Calculated properties

crystal & system & theory & remark & result \\
\hline
clean (100)-oriented TiN surface & reaction Mo(cht)(CO)3 → MoC10H8O3* (in which its C bonds to the surface's N; Mo(cht)(CO)3 = tricarbonyl(cycloheptatriene)molybdenum), 1.16 nm² supercell & RPBE//r2SCAN+rVV10 & r2SCAN+rVV10 missed its lab check on barriers & transition-state energy (relative to the separated reactants) 1.33 eV \\
amorphous HfO2 with 6.7 OH per nm² & reaction Hf(NEtMe)4 → HfC12H32N4(H)* (in which the surface's O-H bond parts, with what it took from the surface in brackets; Hf(NEtMe)4 = tetrakis(ethylmethylamido)hafnium) at a full inhibitor layer of (dimethylamino)trimethylsilane (bound by SiMe3(NMe2) + H* → SiC3H9* + C2H7N; 2.5 per nm²), 1.19 nm² cell & optB88-vdW//r2SCAN+rVV10 & not checked against measurements; an unconfirmed saddle; one patch of a glass that a learned potential made & transition-state energy (relative to the separated reactants) -0.64 eV; activation barrier (from the adsorbed state) 0.67 eV; shift of the transition-state energy by the inhibitor (inhibited less uninhibited surface, each at its best site) 1.10 eV \\
methylated amorphous SiO2 (a model of SiOCH), with 2.8 Si-CH3 and 1.4 OH per nm² & reaction [C4H11NSi]H* + RuO4 → [C4H11NSi]ORuO2(OH)* at a full inhibitor layer of bis(dimethylamino)dimethylsilane (bound by SiMe2(NMe2)2 + H* → SiC4H12N* + C2H7N; 0.7 per nm²), 1.45 nm² cell & optB88-vdW//r2SCAN+rVV10 & not checked against measurements; one patch of a glass that a learned potential made; the slab may have a lower form & transition-state energy (relative to the separated reactants) -0.28 eV; activation barrier (from the adsorbed state) 0.33 eV; reaction energy (from the separated reactants to the adsorbed products) -1.32 eV \\
a-Al2O3 slab with 7.2 surface OH per nm² & reaction O-H* + MoOCl4 → O-MoOCl3* + HCl at a full inhibitor layer of bis(dimethylamino)dimethylsilane (bound by SiMe2(NMe2)2 + H* → SiC4H12N* + C2H7N; 1.8 per nm²), less one molecule per cell,, 1.11 nm² supercell & r2SCAN+rVV10 & not checked against measurements; one patch of a glass that a learned potential made; the slab has a lower form & transition-state energy (relative to the separated reactants) -0.95 eV; activation barrier (from the adsorbed state) 0.10 eV; shift of the transition-state energy by the inhibitor (inhibited less uninhibited surface, each at its best site) 0.32 eV \\
a-Si3N4 with 4.3 NH2/nm² and 4.3 NH/nm² & reaction Ta(NtBu)(NMe2)3 → TaC10H27N4* (in which the surface's N-Si bond parts; Ta(NtBu)(NMe2)3 = (tert-butylimido)tris(dimethylamido)tantalum), 1.16 nm² supercell & ωB97M-V//r2SCAN+rVV10 & r2SCAN+rVV10 missed its lab check on barriers; its edge-sharing tetrahedra may be unusually reactive; one patch of a glass that a learned potential made; the slab has a lower form & transition-state energy (relative to the separated reactants) -0.05 eV \\
clean W(110) & reaction [C3H7O]* + Hf(NMe2)4 → NMe2* + [C3H7O]Hf(NMe2)3 (Hf(NMe2)4 = tetrakis(dimethylamido)hafnium) at a full inhibitor layer of isopropanol (bound by iPrOH → C3H7O* + ½ H2; 4.0 per nm²), less one molecule per cell,, 1.48 nm² supercell & optB88-vdW//r2SCAN+rVV10 & not checked against measurements; from a constrained structure, not a true saddle & transition-state energy (relative to the separated reactants) 0.60 eV; activation barrier (from the adsorbed state) 1.47 eV \\
clean Ru(0001) & reaction Ta(NMe2)5 → C10H29N5Ta* + H* (by C-H scission; Ta(NMe2)5 = pentakis(dimethylamido)tantalum) at a full inhibitor layer of bis(dimethylamino)dimethylsilane (bound by SiMe2(NMe2)2 → SiC6H17N2* + ½ H2; 1.9 per nm²), less one molecule per cell,, 1.57 nm² supercell & optB88-vdW//r2SCAN+rVV10 & not checked against measurements & transition-state energy (relative to the separated reactants) -0.76 eV; activation barrier (from the adsorbed state) 0.65 eV; shift of the transition-state energy by the inhibitor (inhibited less uninhibited surface, each at its best site) 0.55 eV; reaction energy (from the separated reactants to the adsorbed products) -1.23 eV \\